DFT results

With r²SCAN+rVV10, we obtain for SiH2(NEt2)2 adsorbed on amorphous Si3N4 with 4.3 NH2 and 4.3 NH per nm² (associative (non-dissociative) adsorption at 0.43 nm⁻²) (remark: one small patch, and a learned potential made the glass; the surface is metastable, as it has a lower form) an energy cost of deforming the surface to its adsorbed geometry of 0.04 eV, an adsorbate preparation energy of 0.12 eV, an interaction term of the adsorption energy, with adsorbate and surface in their deformed geometries of -1.06 eV and a non-local dispersion part of the adsorption energy of -0.65 eV.

With r²SCAN+rVV10, we obtain for SrCp2 adsorbed on α-cristobalite SiO2(101) with 4.9 single silanols per nm² (associative (non-dissociative) adsorption at 0.61 nm⁻²) an energy cost of deforming the surface to its adsorbed geometry of 0.43 eV, an adsorbate preparation energy of 0.29 eV, an interaction term of the adsorption energy, with adsorbate and surface in their deformed geometries of -2.43 eV and a non-local dispersion part of the adsorption energy of -0.48 eV.

Calculations on HfCp2Me2 adsorbed on Ru(0001), with a full layer of H in fcc hollows (associative (non-dissociative) adsorption at 0.99 nm⁻²) with r²SCAN+rVV10 yield an energy cost of deforming the surface to its adsorbed geometry of 0.00 eV, an adsorbate preparation energy of 0.00 eV, an interaction term of the adsorption energy, with adsorbate and surface in their deformed geometries of -0.71 eV and a non-local dispersion part of the adsorption energy of -0.61 eV.

Calculations on pyridine/Ni(111), clean surface (associative (non-dissociative) adsorption at 1.20 nm⁻²) with r²SCAN+rVV10 yield an energy cost of deforming the surface to its adsorbed geometry of 0.25 eV, an adsorbate preparation energy of 0.86 eV, an interaction term of the adsorption energy, with adsorbate and surface in their deformed geometries of -3.02 eV and a non-local dispersion part of the adsorption energy of -0.65 eV.

Calculations on HfCl4 adsorbed on Cu(100), with half a layer of Cl in fourfold hollows (c(2×2)) (associative (non-dissociative) adsorption at 0.99 nm⁻²) with r²SCAN+rVV10 yield an energy cost of deforming the surface to its adsorbed geometry of 0.00 eV, an adsorbate preparation energy of 0.02 eV, an interaction term of the adsorption energy, with adsorbate and surface in their deformed geometries of -0.46 eV, a non-local dispersion part of the adsorption energy of -0.35 eV, a change in zero-point energy upon adsorption of 0.01 eV and a highest adsorbate harmonic frequency of 397 cm^-1.

Calculations on VO(OiPr)3 adsorbed on hydroxylated α-Al2O3(0001), with 15.3 bridging OH per nm² (associative (non-dissociative) adsorption at 0.73 nm⁻²) with r²SCAN+rVV10 yield an energy cost of deforming the surface to its adsorbed geometry of 0.12 eV, an adsorbate preparation energy of 0.21 eV, an interaction term of the adsorption energy, with adsorbate and surface in their deformed geometries of -1.87 eV and a non-local dispersion part of the adsorption energy of -0.82 eV.

Calculations on NH3 adsorbate on Si(111) with a complete Si–CH3 termination layer (associative (non-dissociative) adsorption at 0.87 nm⁻²) with r²SCAN+rVV10 yield an energy cost of deforming the surface to its adsorbed geometry of 0.00 eV, an adsorbate preparation energy of 0.00 eV, an interaction term of the adsorption energy, with adsorbate and surface in their deformed geometries of -0.13 eV, a non-local dispersion part of the adsorption energy of -0.07 eV, a change in zero-point energy upon adsorption of 0.03 eV and a highest adsorbate harmonic frequency of 3587 cm^-1.

Calculations on EtOH adsorbed on hydroxylated monoclinic HfO2(001), with 7.6 bridging OH per nm² (associative (non-dissociative) adsorption at 0.95 nm⁻²) with r²SCAN+rVV10 yield an energy cost of deforming the surface to its adsorbed geometry of 0.35 eV, an adsorbate preparation energy of 0.05 eV, an interaction term of the adsorption energy, with adsorbate and surface in their deformed geometries of -1.62 eV and a non-local dispersion part of the adsorption energy of -0.29 eV.

With r²SCAN+rVV10, we obtain for NO adsorbed on bare RuAl(110) (coverage 1.00 per nm², intact) (remark: at best metastable, as a reacted form is lower in r2SCAN+rVV10) an energy cost of deforming the surface to its adsorbed geometry of 0.29 eV, an adsorbate preparation energy of 0.01 eV, an interaction term of the adsorption energy, with adsorbate and surface in their deformed geometries of -3.14 eV, a non-local dispersion part of the adsorption energy of -0.12 eV, a change in zero-point energy upon adsorption of 0.08 eV and a highest adsorbate harmonic frequency of 1828 cm^-1.

With r²SCAN+rVV10, we obtain for OH adsorbed on bare In0.5Ga0.5As(110) (coverage 0.69 per nm², intact) (remark: the alloy is an ordered stand-in) an energy cost of deforming the surface to its adsorbed geometry of 1.18 eV, an adsorbate preparation energy of 0.00 eV, an interaction term of the adsorption energy, with adsorbate and surface in their deformed geometries of -3.79 eV, a non-local dispersion part of the adsorption energy of -0.07 eV, a change in zero-point energy upon adsorption of 0.13 eV and a highest adsorbate harmonic frequency of 3759 cm^-1.

With r²SCAN+rVV10, we obtain for SiH3 on unpassivated, bare Mo(110) (associative (non-dissociative) adsorption at 0.89 nm⁻²) (remark: at best metastable, as a reacted form is lower in r2SCAN+rVV10) an energy cost of deforming the surface to its adsorbed geometry of 0.12 eV, an adsorbate preparation energy of 0.98 eV, an interaction term of the adsorption energy, with adsorbate and surface in their deformed geometries of -5.13 eV, a non-local dispersion part of the adsorption energy of -0.25 eV, a change in zero-point energy upon adsorption of 0.03 eV and a highest adsorbate harmonic frequency of 2194 cm^-1.

Calculations on BH3 adsorbate on a clean TiN(100) substrate (associative (non-dissociative) adsorption at 0.86 nm⁻²) with r²SCAN+rVV10 yield an energy cost of deforming the surface to its adsorbed geometry of 0.19 eV, an adsorbate preparation energy of 1.41 eV, an interaction term of the adsorption energy, with adsorbate and surface in their deformed geometries of -4.13 eV, a non-local dispersion part of the adsorption energy of -0.18 eV, a change in zero-point energy upon adsorption of 0.14 eV and a highest adsorbate harmonic frequency of 2380 cm^-1.

With r²SCAN+rVV10, we obtain for HF on wurtzite ZnO(0001) hydroxylated with 5.6 bridging OH per square nanometre (associative (non-dissociative) adsorption at 0.92 nm⁻²) (remark: the slab has an unscreened polarization field; at best metastable, as a reacted form is lower in r2SCAN+rVV10) an energy cost of deforming the surface to its adsorbed geometry of 0.14 eV, an adsorbate preparation energy of 0.11 eV, an interaction term of the adsorption energy, with adsorbate and surface in their deformed geometries of -0.82 eV, a non-local dispersion part of the adsorption energy of -0.10 eV, a change in zero-point energy upon adsorption of 0.06 eV and a highest adsorbate harmonic frequency of 2748 cm^-1.

Calculations on TiCl4 on unpassivated, bare Ta(110) (associative (non-dissociative) adsorption at 0.81 nm⁻²) with r²SCAN+rVV10 yield an energy cost of deforming the surface to its adsorbed geometry of 0.30 eV, an adsorbate preparation energy of 3.83 eV, an interaction term of the adsorption energy, with adsorbate and surface in their deformed geometries of -8.88 eV, a non-local dispersion part of the adsorption energy of -0.83 eV, a change in zero-point energy upon adsorption of 0.02 eV and a highest adsorbate harmonic frequency of 290 cm^-1.

With r²SCAN+rVV10, we obtain for AsH3 adsorbed on a free monolayer of MoS2 (coverage 0.72 per nm², intact) an energy cost of deforming the surface to its adsorbed geometry of 0.00 eV, an adsorbate preparation energy of 0.00 eV, an interaction term of the adsorption energy, with adsorbate and surface in their deformed geometries of -0.19 eV, a non-local dispersion part of the adsorption energy of -0.13 eV, a change in zero-point energy upon adsorption of 0.02 eV and a highest adsorbate harmonic frequency of 2197 cm^-1.

Calculations on dicobalt hexacarbonyl tert-butylacetylene adsorbed on amorphous InGaZnO4 with 6.9 OH per nm² (associative (non-dissociative) adsorption at 0.43 nm⁻²) with r²SCAN+rVV10 (remark: one small patch, and a learned potential made the glass; the surface is metastable, as it has a lower form) yield an energy cost of deforming the surface to its adsorbed geometry of 0.04 eV, an adsorbate preparation energy of 0.04 eV, an interaction term of the adsorption energy, with adsorbate and surface in their deformed geometries of -1.10 eV and a non-local dispersion part of the adsorption energy of -0.65 eV.

Calculations on Ta(NMe2)5 adsorbed on bare AlN(10-10) (associative (non-dissociative) adsorption at 0.59 nm⁻²) with r²SCAN+rVV10 (remark: partly dissociated, with a bond stretched by over 18%; at best metastable, as a reacted form is lower in r2SCAN+rVV10) yield an energy cost of deforming the surface to its adsorbed geometry of 1.10 eV, an adsorbate preparation energy of 5.38 eV, an interaction term of the adsorption energy, with adsorbate and surface in their deformed geometries of -9.70 eV and a non-local dispersion part of the adsorption energy of -1.15 eV.

Calculations on atomic O adsorbed on bare NiO(100) (coverage 0.73 per nm²) with r²SCAN+rVV10 (remark: no Hubbard U) yield an energy cost of deforming the surface to its adsorbed geometry of 0.43 eV, an interaction term of the adsorption energy, with adsorbate and surface in their deformed geometries of -2.73 eV, a non-local dispersion part of the adsorption energy of -0.07 eV, a change in zero-point energy upon adsorption of 0.06 eV and a highest adsorbate harmonic frequency of 734 cm^-1.

Calculations on WCl5 adsorbed on hydroxylated anatase TiO2(001), with 4.7 terminal OH per nm² (coverage 0.78 per nm², intact) with r²SCAN+rVV10 (remark: the real surface's reconstruction is left out; a bond of the surface opens) yield an energy cost of deforming the surface to its adsorbed geometry of 3.25 eV, an adsorbate preparation energy of 1.66 eV, an interaction term of the adsorption energy, with adsorbate and surface in their deformed geometries of -6.93 eV, a non-local dispersion part of the adsorption energy of -0.53 eV, a change in zero-point energy upon adsorption of 0.02 eV and a highest adsorbate harmonic frequency of 383 cm^-1.

With r²SCAN+rVV10, we obtain for HBr adsorbed on bare GaN(10-10) (coverage 1.01 per nm², intact) (remark: at best metastable, as a reacted form is lower in r2SCAN+rVV10) an energy cost of deforming the surface to its adsorbed geometry of 0.04 eV, an adsorbate preparation energy of 0.00 eV, an interaction term of the adsorption energy, with adsorbate and surface in their deformed geometries of -0.68 eV, a non-local dispersion part of the adsorption energy of -0.18 eV, a change in zero-point energy upon adsorption of 0.05 eV and a highest adsorbate harmonic frequency of 2489 cm^-1.

With r²SCAN+rVV10, we obtain for atomic F adsorbed on hydroxylated monoclinic ZrO2(-111), with 2.3 terminal OH, 2.3 bridging OH and 2.3 H2O per nm² (θ = 0.75 nm⁻²) an energy cost of deforming the surface to its adsorbed geometry of 1.78 eV, an interaction term of the adsorption energy, with adsorbate and surface in their deformed geometries of -4.48 eV, a non-local dispersion part of the adsorption energy of -0.09 eV, a change in zero-point energy upon adsorption of 0.05 eV and a highest adsorbate harmonic frequency of 495 cm^-1.

Calculations on the BF3/CoSi2(111) adsorption system, bare substrate with Si-Co-Si trilayer termination (associative (non-dissociative) adsorption at 0.91 nm⁻²) with r²SCAN+rVV10 (remark: at best metastable, as a reacted form is lower in r2SCAN+rVV10) yield an energy cost of deforming the surface to its adsorbed geometry of 0.00 eV, an adsorbate preparation energy of 0.01 eV, an interaction term of the adsorption energy, with adsorbate and surface in their deformed geometries of -0.26 eV, a non-local dispersion part of the adsorption energy of -0.15 eV, a change in zero-point energy upon adsorption of 0.01 eV and a highest adsorbate harmonic frequency of 1439 cm^-1.

With r²SCAN+rVV10, we obtain for HCl adsorbed on bare β-Mo2N(001) (coverage 0.69 per nm², intact) (remark: the surface is metastable, as it has a lower form; at best metastable, as a reacted form is lower in r2SCAN+rVV10) an energy cost of deforming the surface to its adsorbed geometry of 0.04 eV, an adsorbate preparation energy of 0.00 eV, an interaction term of the adsorption energy, with adsorbate and surface in their deformed geometries of -0.52 eV, a non-local dispersion part of the adsorption energy of -0.17 eV, a change in zero-point energy upon adsorption of 0.03 eV and a highest adsorbate harmonic frequency of 2737 cm^-1.

Calculations on BMe3 adsorbed on bare C54-TiSi2(001) (associative (non-dissociative) adsorption at 0.64 nm⁻²) with r²SCAN+rVV10 (remark: the thin slab distorts; the surface is metastable, as it has a lower form; a bond of the surface opens) yield an energy cost of deforming the surface to its adsorbed geometry of 0.37 eV, an adsorbate preparation energy of 1.04 eV, an interaction term of the adsorption energy, with adsorbate and surface in their deformed geometries of -2.46 eV and a non-local dispersion part of the adsorption energy of -0.41 eV.

With r²SCAN+rVV10, we obtain for SO2 adsorbate on a bare germanium (100) substrate, p(2×2) buckled-dimer surface (associative (non-dissociative) adsorption at 0.78 nm⁻²) an energy cost of deforming the surface to its adsorbed geometry of 0.54 eV, an adsorbate preparation energy of 0.71 eV, an interaction term of the adsorption energy, with adsorbate and surface in their deformed geometries of -2.71 eV, a non-local dispersion part of the adsorption energy of -0.20 eV, a change in zero-point energy upon adsorption of 0.03 eV and a highest adsorbate harmonic frequency of 1071 cm^-1.

Calculations on NH3 precursor or reactant on an unpassivated β-Ga2O3(010) surface (associative (non-dissociative) adsorption at 0.73 nm⁻²) with r²SCAN+rVV10 (remark: the surface is metastable, as it has a lower form) yield an energy cost of deforming the surface to its adsorbed geometry of 0.37 eV, an adsorbate preparation energy of 0.03 eV, an interaction term of the adsorption energy, with adsorbate and surface in their deformed geometries of -2.41 eV, a non-local dispersion part of the adsorption energy of -0.14 eV, a change in zero-point energy upon adsorption of 0.13 eV and a highest adsorbate harmonic frequency of 3576 cm^-1.

Calculations on NbCl5 on unpassivated, bare Ir(111) (associative (non-dissociative) adsorption at 0.98 nm⁻²) with r²SCAN+rVV10 yield an energy cost of deforming the surface to its adsorbed geometry of 0.35 eV, an adsorbate preparation energy of 3.25 eV, an interaction term of the adsorption energy, with adsorbate and surface in their deformed geometries of -6.84 eV, a non-local dispersion part of the adsorption energy of -1.00 eV, a change in zero-point energy upon adsorption of 0.03 eV and a highest adsorbate harmonic frequency of 372 cm^-1.